{"compound": "Nb₃GaC", "space_group": "Cmcm, No. 63", "method": "DFT (r2SCAN)", "bulk modulus [GPa]": 209}